Relaxed structures from a DFT study of an Al vacancy near the interface of pseudomorphic Al0.25Ga0.75N on GaN(0001)

They can include metastable forms and reference structures, such as a clean host or a free molecule. Learned potentials proposed many of the starting structures, and made any amorphous part.

A periodic cell (Al39Ga280N320, charge +3), relaxed in HSE06:
639
Lattice="12.7344 11.0283 0 -12.7344 11.0283 0 0 0 25.7721" pbc="T T T"
N 0.002 1.839 0.715
N -4.777 4.594 0.713
N -1.588 4.593 0.713
N 1.59 4.593 0.713
N 4.776 4.593 0.713
N -6.368 7.353 0.671
N -3.184 7.355 0.714
N 0 7.353 0.667
N 3.183 7.355 0.712
N 6.367 7.352 0.668
N -11.14 10.11 0.716
N -7.962 10.11 0.716
N -4.775 10.109 0.715
N -1.595 10.109 0.714
N 1.593 10.108 0.711
N 4.773 10.108 0.711
N 7.961 10.108 0.712
N 11.142 10.109 0.714
N -9.552 12.866 0.672
N -6.37 12.868 0.715
N -3.185 12.867 0.67
N -0.001 12.869 0.713
N 3.183 12.867 0.667
N 6.368 12.869 0.712
N 9.553 12.866 0.668
N -4.778 15.622 0.714
N -1.591 15.623 0.715
N 1.589 15.623 0.714
N 4.777 15.623 0.714
N -3.184 18.383 0.714
N 0 18.383 0.671
N 3.183 18.385 0.716
Ga -3.184 3.671 1.335
Ga 3.184 3.671 1.34
Ga -4.781 6.436 1.337
Ga -1.587 6.437 1.335
Ga 1.586 6.438 1.334
Ga 4.78 6.437 1.335
Ga -6.367 9.185 1.339
Ga -0.001 9.186 1.335
Ga 3.183 9.192 1.347
Ga 6.366 9.185 1.335
Ga 9.55 9.19 1.348
Ga -11.137 11.95 1.343
Ga -7.964 11.951 1.342
Ga -4.771 11.95 1.339
Ga -1.598 11.951 1.338
Ga 1.596 11.951 1.335
Ga 4.77 11.95 1.334
Ga 7.963 11.95 1.334
Ga 11.138 11.951 1.338
Ga -3.185 14.699 1.339
Ga 3.183 14.698 1.336
Ga 6.366 14.704 1.349
Ga -4.781 17.464 1.337
Ga -1.588 17.464 1.337
Ga 1.587 17.464 1.337
Ga 4.78 17.464 1.338
Ga 0 20.213 1.34
Ga 0 3.676 1.351
Ga -9.551 9.191 1.354
Ga -3.184 9.191 1.351
Ga -6.368 14.705 1.35
Ga -0.001 14.704 1.35
N -3.187 3.676 3.292
N -0.003 3.676 3.305
N 3.181 3.674 3.299
N -4.781 6.436 3.295
N -1.594 6.437 3.292
N 1.587 6.437 3.291
N 4.774 6.435 3.292
N -9.555 9.192 3.31
N -6.371 9.19 3.297
N -3.189 9.193 3.304
N -0.004 9.191 3.292
N 3.18 9.192 3.299
N 6.364 9.189 3.292
N 9.548 9.19 3.301
N -11.143 11.949 3.304
N -4.778 11.949 3.297
N 1.589 11.95 3.292
N 4.77 11.949 3.291
N 7.958 11.949 3.292
N 11.139 11.95 3.298
N -7.965 11.95 3.302
N -1.599 11.95 3.295
N -6.37 14.705 3.303
N -3.188 14.702 3.296
N -0.004 14.705 3.302
N 3.18 14.703 3.293
N 6.364 14.705 3.301
N -4.781 17.462 3.294
N -1.593 17.462 3.295
N 1.587 17.463 3.295
N 4.774 17.464 3.296
N -0.001 20.218 3.3
Ga -0.003 1.839 3.931
Ga -4.78 4.598 3.925
Ga -1.599 4.6 3.923
Ga 1.59 4.601 3.923
Ga 4.775 4.599 3.927
Ga -6.371 7.354 3.932
Ga -3.188 7.354 3.926
Ga -0.004 7.356 3.927
Ga 3.181 7.354 3.924
Ga 6.364 7.354 3.929
Ga -11.146 10.111 3.935
Ga -7.959 10.11 3.93
Ga -4.78 10.113 3.932
Ga -1.595 10.112 3.928
Ga 1.588 10.112 3.925
Ga 4.772 10.111 3.925
Ga 7.953 10.11 3.924
Ga 11.138 10.109 3.924
Ga -9.553 12.868 3.937
Ga -6.369 12.868 3.93
Ga -3.188 12.867 3.934
Ga -0.004 12.865 3.927
Ga 3.179 12.866 3.928
Ga 6.362 12.866 3.924
Ga 9.544 12.869 3.926
Ga -4.778 15.624 3.93
Ga -1.597 15.622 3.928
Ga 1.589 15.622 3.926
Ga 4.771 15.623 3.926
Ga -3.188 18.378 3.927
Ga -0.004 18.377 3.929
Ga 3.18 18.377 3.928
N -0.005 1.839 5.902
N -4.782 4.598 5.885
N -1.602 4.601 5.883
N 1.586 4.603 5.883
N 4.774 4.599 5.887
N -6.374 7.356 5.893
N -3.192 7.357 5.886
N -0.007 7.357 5.884
N 3.179 7.356 5.882
N 6.363 7.354 5.886
N -11.147 10.112 5.908
N -7.963 10.111 5.894
N -4.785 10.114 5.895
N -1.599 10.113 5.887
N 1.586 10.112 5.883
N 4.77 10.111 5.883
N 7.953 10.111 5.884
N 11.135 10.108 5.887
N -9.558 12.868 5.906
N -6.373 12.868 5.891
N -3.194 12.866 5.894
N -0.008 12.866 5.886
N 3.177 12.867 5.885
N 6.36 12.867 5.883
N 9.542 12.87 5.886
N -4.783 15.623 5.891
N -1.6 15.622 5.888
N 1.586 15.623 5.886
N 4.769 15.624 5.885
N -3.19 18.379 5.887
N -0.006 18.378 5.89
N 3.178 18.379 5.891
Ga -3.192 3.681 6.511
Ga -0.008 3.692 6.502
Ga 3.18 3.692 6.507
Ga -4.78 6.435 6.515
Ga -1.599 6.442 6.512
Ga 1.587 6.444 6.512
Ga 4.77 6.44 6.515
Ga -9.547 9.185 6.513
Ga -6.371 9.192 6.525
Ga -3.189 9.195 6.517
Ga -0.006 9.197 6.515
Ga 3.177 9.194 6.515
Ga 6.359 9.192 6.514
Ga 9.539 9.187 6.513
Ga -7.956 11.947 6.515
Ga -1.599 11.949 6.52
Ga 1.584 11.948 6.516
Ga 4.768 11.947 6.514
Ga 7.948 11.947 6.512
Ga 11.126 11.945 6.504
Ga -11.148 11.951 6.522
Ga -4.784 11.951 6.528
Ga -6.373 14.705 6.525
Ga -3.192 14.704 6.521
Ga -0.007 14.702 6.516
Ga 3.177 14.703 6.515
Ga 6.361 14.704 6.513
Ga -4.784 17.46 6.518
Ga -1.602 17.457 6.516
Ga 1.586 17.456 6.515
Ga 4.772 17.458 6.516
Ga -0.014 20.212 6.507
N -3.193 3.68 8.474
N -0.013 3.695 8.47
N 3.177 3.698 8.468
N -4.783 6.437 8.477
N -1.602 6.444 8.473
N 1.584 6.445 8.469
N 4.768 6.442 8.472
N -9.546 9.184 8.491
N -6.38 9.196 8.493
N -3.195 9.198 8.481
N -0.01 9.198 8.474
N 3.175 9.195 8.476
N 6.36 9.193 8.473
N 9.541 9.188 8.478
N -7.961 11.947 8.486
N 1.581 11.95 8.475
N 4.766 11.948 8.473
N 7.947 11.947 8.473
N 11.12 11.944 8.473
N -11.151 11.952 8.536
N -4.795 11.953 8.496
N -1.606 11.951 8.48
N -6.378 14.698 8.492
N -3.196 14.704 8.482
N -0.01 14.704 8.479
N 3.176 14.704 8.475
N 6.361 14.704 8.476
N -4.786 17.459 8.478
N -1.603 17.457 8.478
N 1.585 17.459 8.479
N 4.771 17.458 8.478
N -0.016 20.209 8.478
Ga -0.052 1.869 9.044
Ga -4.787 4.599 9.102
Ga -1.612 4.615 9.098
Ga 1.585 4.617 9.1
Ga 4.774 4.614 9.113
Ga -6.374 7.351 9.104
Ga -3.194 7.36 9.104
Ga -0.007 7.364 9.101
Ga 3.177 7.359 9.108
Ga 6.359 7.357 9.105
Ga -11.152 10.067 9.053
Ga -7.96 10.117 9.123
Ga -4.782 10.115 9.114
Ga -1.599 10.115 9.108
Ga 1.583 10.114 9.106
Ga 4.768 10.112 9.105
Ga 7.946 10.11 9.103
Ga 11.125 10.105 9.097
Ga -9.519 12.908 9.062
Ga -6.379 12.868 9.137
Ga -3.195 12.868 9.114
Ga -0.01 12.864 9.108
Ga 3.173 12.864 9.103
Ga 6.353 12.865 9.102
Ga 9.525 12.873 9.096
Ga -4.784 15.624 9.114
Ga -1.604 15.617 9.107
Ga 1.584 15.615 9.105
Ga 4.767 15.616 9.103
Ga -3.196 18.374 9.105
Ga -0.013 18.362 9.1
Ga 3.18 18.361 9.103
N 1.573 4.614 11.049
N -0.035 1.855 11.069
N -4.783 4.599 11.066
N -1.611 4.608 11.064
N 4.77 4.608 11.06
N -6.378 7.356 11.067
N -3.197 7.359 11.066
N -0.012 7.365 11.058
N 3.177 7.356 11.068
N 6.363 7.358 11.061
N -11.152 10.095 11.084
N -7.975 10.132 11.114
N -4.792 10.117 11.079
N -1.603 10.116 11.069
N 1.581 10.115 11.067
N 4.772 10.113 11.066
N 7.953 10.112 11.066
N 11.139 10.111 11.07
N -9.559 12.903 11.069
N -6.424 12.851 11.133
N -3.212 12.865 11.075
N -0.015 12.862 11.069
N 3.174 12.865 11.061
N 6.358 12.863 11.064
N 9.539 12.871 11.062
N -4.789 15.62 11.078
N -1.607 15.618 11.07
N 1.585 15.619 11.069
N 4.766 15.619 11.066
N -3.191 18.376 11.068
N -0.008 18.375 11.066
N 3.176 18.369 11.072
Ga -11.153 11.964 11.245
Ga -3.196 3.683 11.694
Ga -0.008 3.719 11.662
Ga -4.781 6.435 11.697
Ga 4.771 6.445 11.708
Ga -1.599 6.455 11.689
Ga 1.58 6.455 11.704
Ga -9.543 9.165 11.676
Ga -6.365 9.186 11.699
Ga -3.19 9.198 11.692
Ga -0.009 9.201 11.701
Ga 3.176 9.197 11.69
Ga 6.358 9.191 11.7
Ga 9.532 9.183 11.687
Ga 1.583 11.949 11.702
Ga 4.762 11.948 11.7
Ga 7.942 11.946 11.692
Ga 11.108 11.943 11.674
Ga -8.033 11.964 11.747
Ga -4.797 11.95 11.719
Ga -1.609 11.951 11.704
Ga -6.389 14.716 11.705
Ga -3.199 14.701 11.708
Ga -0.012 14.697 11.691
Ga 3.176 14.695 11.7
Ga 6.36 14.7 11.687
Ga -1.608 17.449 11.695
Ga 1.58 17.445 11.696
Ga 4.779 17.447 11.694
Ga -4.791 17.462 11.701
Ga -0.027 20.199 11.678
Ga 3.168 3.733 11.759
N -0.006 3.721 13.623
N 3.175 3.811 13.629
N -9.527 9.136 13.639
N -3.194 9.201 13.645
N 3.179 9.204 13.641
N 9.557 9.192 13.642
N -0.012 14.7 13.642
N 6.372 14.695 13.639
N -3.178 3.641 13.665
N -4.798 6.443 13.662
N -1.573 6.48 13.657
N 1.533 6.498 13.666
N 4.822 6.494 13.669
N -6.357 9.139 13.669
N -0.014 9.179 13.665
N 6.373 9.17 13.664
N -4.795 11.966 13.689
N -1.643 11.971 13.667
N 1.612 11.97 13.665
N 4.739 11.967 13.664
N 7.977 11.96 13.658
N 11.1 11.955 13.654
N -6.387 14.708 13.662
N -3.203 14.667 13.672
N 3.18 14.666 13.665
N -4.809 17.482 13.666
N -1.581 17.463 13.66
N 1.554 17.466 13.667
N 4.822 17.454 13.662
N -0.014 20.167 13.657
N -8.123 11.948 13.861
Ga 4.739 4.618 14.248
Ga -4.784 4.591 14.282
Ga 1.632 4.629 14.25
Ga -1.627 4.663 14.278
Al -6.351 7.32 14.272
Ga -3.194 7.37 14.284
Al -0.01 7.385 14.263
Ga 3.182 7.367 14.265
Al 6.373 7.372 14.264
Ga -7.931 9.965 14.346
Ga -4.768 10.111 14.299
Ga -1.6 10.12 14.285
Ga 1.589 10.116 14.28
Ga 4.771 10.112 14.28
Ga 7.955 10.108 14.282
Ga 11.123 10.094 14.3
Al -3.197 12.868 14.274
Ga -0.011 12.863 14.283
Al 3.176 12.86 14.268
Ga 6.352 12.861 14.282
Al 9.492 12.873 14.264
Ga -4.785 15.633 14.288
Ga -1.605 15.603 14.285
Ga 1.582 15.594 14.285
Ga 4.781 15.592 14.285
Al -0.031 18.312 14.27
Ga 3.205 18.278 14.291
Ga -3.193 18.376 14.284
Ga -0.328 2.059 14.372
Ga -11.127 9.708 14.394
Ga -6.355 12.92 14.35
N -9.347 12.189 14.487
N -9.387 12.383 15.73
N 0.027 1.876 16.21
N -4.795 4.564 16.237
N -1.548 4.574 16.231
N 1.557 4.596 16.231
N 4.833 4.594 16.235
N -6.353 7.321 16.165
N -3.182 7.382 16.241
N -0.013 7.366 16.162
N 3.188 7.392 16.236
N 6.389 7.369 16.164
N -11.11 10.031 16.241
N -1.623 10.096 16.242
N 1.623 10.093 16.239
N 4.752 10.094 16.238
N 8.002 10.097 16.238
N 11.123 10.087 16.242
N -3.172 12.867 16.167
N 0.003 12.899 16.239
N 3.187 12.863 16.163
N 6.376 12.896 16.237
N 9.571 12.862 16.155
N -4.801 15.612 16.246
N -1.56 15.601 16.24
N 1.563 15.596 16.24
N 4.812 15.592 16.239
N -3.175 18.416 16.239
N 0.002 18.366 16.159
N 3.189 18.39 16.238
N -7.95 10.012 16.267
N -4.736 10.084 16.252
N -6.316 12.911 16.278
Ga 1.568 6.503 16.845
Ga 4.812 6.497 16.845
Al 3.187 9.203 16.84
Ga 6.374 9.198 16.85
Al 9.543 9.182 16.849
Ga -11.155 11.891 16.763
Ga 1.603 11.952 16.848
Ga 4.77 11.951 16.848
Al 0.001 14.696 16.846
Al 6.374 14.694 16.846
Ga -3.178 3.666 16.85
Al 0.012 3.709 16.863
Ga 3.199 4.008 16.924
Ga -4.766 6.416 16.855
Ga -1.584 6.446 16.854
Al -9.513 9.134 16.887
Ga -6.31 9.123 16.878
Al -3.168 9.185 16.851
Ga -0.001 9.2 16.85
Ga -7.798 11.858 16.857
Ga -4.714 11.94 16.872
Ga 7.965 11.949 16.851
Ga 11.111 11.926 16.872
Ga -1.587 11.953 16.852
Al -6.344 14.72 16.868
Ga -3.179 14.695 16.854
Ga 3.187 14.685 16.851
Ga -1.592 17.448 16.855
Ga 1.584 17.44 16.858
Ga 4.799 17.437 16.859
Ga -4.773 17.471 16.854
Ga -0.038 20.163 16.883
N 0.009 3.673 18.73
N -9.541 9.179 18.747
N -3.176 9.185 18.738
N 3.189 9.191 18.73
N 9.561 9.192 18.734
N -11.075 11.972 18.699
N -6.358 14.707 18.747
N 0.004 14.703 18.735
N 6.375 14.701 18.734
N -3.173 3.634 18.798
N 3.193 3.642 18.777
N -4.799 6.444 18.805
N -1.552 6.447 18.803
N 1.565 6.452 18.797
N 4.815 6.455 18.798
N -6.353 9.142 18.817
N 0.005 9.153 18.803
N 6.375 9.157 18.802
N -7.983 11.961 18.765
N -4.733 11.96 18.816
N -1.619 11.965 18.805
N 1.629 11.966 18.802
N 4.75 11.966 18.801
N 8.005 11.966 18.8
N 11.129 11.965 18.799
N -3.178 14.666 18.806
N 3.189 14.665 18.803
N -4.8 17.483 18.805
N -1.553 17.48 18.804
N 1.564 17.477 18.804
N 4.815 17.475 18.806
N 0.009 20.18 18.81
Ga 0.019 1.845 19.398
Ga -4.778 4.585 19.417
Ga -1.587 4.593 19.419
Ga 1.57 4.606 19.431
Ga 4.818 4.608 19.434
Al -6.358 7.338 19.425
Ga -3.178 7.357 19.42
Al 0.001 7.358 19.415
Ga 3.19 7.37 19.416
Al 6.378 7.36 19.415
Ga -11.122 10.101 19.405
Ga -7.951 10.089 19.424
Ga -4.752 10.098 19.429
Ga -1.591 10.106 19.418
Ga 1.604 10.108 19.413
Ga 4.773 10.108 19.413
Ga 7.971 10.107 19.417
Ga 11.136 10.1 19.427
Al -9.533 12.862 19.383
Ga -6.346 12.879 19.421
Al -3.171 12.867 19.422
Ga 0.007 12.872 19.416
Al 3.189 12.863 19.412
Ga 6.373 12.871 19.414
Al 9.556 12.868 19.416
Ga -4.764 15.626 19.423
Ga -1.577 15.616 19.418
Ga 1.589 15.61 19.418
Ga 4.788 15.609 19.418
Ga -3.176 18.388 19.419
Al 0.006 18.369 19.423
Ga 3.19 18.367 19.429
N 0.018 1.87 21.344
N -6.363 7.348 21.305
N 0.005 7.349 21.297
N 6.371 7.352 21.298
N -11.103 10.099 21.348
N -9.545 12.866 21.263
N -3.18 12.867 21.304
N 3.188 12.865 21.297
N 9.562 12.864 21.296
N 0.007 18.381 21.302
N -4.8 4.573 21.368
N -1.552 4.572 21.365
N 1.567 4.574 21.364
N 4.81 4.576 21.369
N -3.178 7.386 21.37
N 3.188 7.388 21.365
N -7.985 10.093 21.364
N -4.738 10.088 21.375
N -1.62 10.089 21.369
N 1.628 10.09 21.366
N 4.748 10.09 21.365
N 7.998 10.09 21.367
N 11.118 10.091 21.369
N -6.366 12.902 21.364
N 0.004 12.903 21.368
N 6.375 12.901 21.366
N -4.803 15.605 21.371
N -1.555 15.606 21.369
N 1.564 15.604 21.369
N 4.813 15.602 21.369
N -3.178 18.419 21.369
N 3.188 18.416 21.372
Ga -3.179 3.665 21.98
Al 0.005 3.672 21.975
Ga 3.189 3.663 21.977
Ga -4.777 6.434 21.982
Ga -1.579 6.437 21.979
Ga 1.589 6.443 21.98
Ga 4.787 6.444 21.981
Al -9.546 9.189 21.975
Ga -6.36 9.177 21.983
Al -3.176 9.187 21.982
Ga 0.005 9.182 21.977
Al 3.187 9.193 21.976
Ga 6.371 9.183 21.977
Al 9.554 9.19 21.981
Ga -4.761 11.95 21.982
Ga -11.124 11.953 21.976
Ga -7.963 11.952 21.977
Ga -1.594 11.951 21.98
Ga 1.604 11.951 21.976
Ga 4.772 11.951 21.975
Ga 7.972 11.951 21.977
Ga 11.144 11.952 21.975
Al -6.359 14.704 21.981
Ga -3.177 14.695 21.982
Al 0.004 14.703 21.979
Ga 3.188 14.692 21.978
Al 6.372 14.701 21.978
Ga -4.778 17.467 21.98
Ga -1.58 17.465 21.981
Ga 1.588 17.461 21.983
Ga 4.788 17.46 21.984
Ga 0.007 20.209 21.978
N -3.18 3.636 23.929
N 3.186 3.633 23.923
N 0.004 3.672 23.861
N -4.807 6.452 23.931
N -1.555 6.451 23.929
N 1.56 6.45 23.928
N 4.812 6.452 23.929
N 0.002 9.149 23.928
N -9.55 9.192 23.863
N -6.367 9.151 23.932
N -3.182 9.189 23.87
N 3.186 9.189 23.865
N 6.37 9.151 23.928
N 9.556 9.191 23.868
N -11.103 11.968 23.923
N -7.994 11.968 23.925
N -4.741 11.967 23.931
N -1.625 11.966 23.931
N 1.628 11.967 23.928
N 4.744 11.967 23.927
N 7.998 11.967 23.928
N 11.116 11.968 23.925
N -6.366 14.703 23.867
N -3.181 14.665 23.932
N 0.002 14.705 23.868
N 3.186 14.665 23.93
N 6.37 14.704 23.867
N -4.807 17.482 23.93
N -1.554 17.482 23.931
N 1.56 17.481 23.933
N 4.811 17.481 23.933
N 0.006 20.181 23.927
Ga 0.005 1.843 24.537
Ga -4.778 4.591 24.536
Ga -1.584 4.591 24.535
Ga 1.59 4.591 24.535
Ga 4.782 4.592 24.536
Al -6.365 7.351 24.546
Ga -3.181 7.357 24.537
Al 0.002 7.352 24.543
Ga 3.186 7.359 24.535
Al 6.37 7.353 24.544
Ga -11.134 10.107 24.538
Ga -7.962 10.107 24.537
Ga -4.768 10.106 24.538
Ga -1.594 10.107 24.536
Ga 1.598 10.107 24.533
Ga 4.773 10.107 24.533
Ga 7.966 10.107 24.534
Ga 11.142 10.107 24.535
Al -9.548 12.866 24.548
Ga -6.365 12.871 24.538
Al -3.181 12.866 24.546
Ga 0.002 12.871 24.535
Al 3.185 12.865 24.542
Ga 6.369 12.871 24.533
Al 9.555 12.866 24.543
Ga -4.777 15.621 24.537
Ga -1.584 15.62 24.537
Ga 1.589 15.619 24.536
Ga 4.782 15.619 24.536
Ga -3.181 18.386 24.537
Al 0.003 18.381 24.546
Ga 3.186 18.386 24.537
